Simulation summary

DFT-r2SCAN run on scandium nitride Sc2N (R-3m) finished: unit cell dimension a = 3.220 angstrom, unit-cell edge length c = 16.00 angstrom, calculated density = 3.604 g/cm^3, average nearest-neighbour interatomic distance = 2.223 angstrom
DFT-r2SCAN run on Cd2ZnS2Te (Imm2) finished: unit cell dimension a = 4.171 angstrom, cell length b = 4.243 angstrom, unit-cell edge length c = 17.85 angstrom, calculated density = 5.067 g/cm^3, average nearest-neighbour interatomic distance = 2.517 angstrom